{"compound": "clean GaAs(110) surface", "system": "etch step (*As)2(*AsH)GaF → the surface without it + GaF(g) (GaF leaving; once the site has reacted with 1 HF), 1.35 nm² cell", "method": "r2SCAN+rVV10", "remark": "a structure isn't fully relaxed; it's only for a move to another site; the saddle may be that of another motion; charges from the smooth valence density", "Bader charge on the reacting Ga in the TS [e]": 0.90}